Computed values

crystal  system  method  remark  isotropic C-13 hyperfine coupling of the atom with the most spin (charge state +1) [MHz]
Si vacancy near the interface of SiO2 on the (1-100) face of 4H-SiC  at a depth of 5.5 Å in the 4H-SiC from interface 1, site bound to 4 C  HSE06  one site in one model; the defect moves or rebonds away from this site; this method missed its lab check  124.0